Simulation summary

(101)-oriented alpha-cristobalite SiO2 with 4.9 Q3 Si-OH surface sites per nm², band of the Si-O stretch of OH bonded to Si (mixed with the bend of OH bonded to Si; motion of the slab's own bonds; 8 modes per cell) at the reacting site before the step O-H* + HfCl4 → O-HfCl3* + HCl, simulation cell of 1.6 nm² by PBEsol (remark: not checked against measurements) → surface-normal component of the infrared intensity per cell 510 km/mol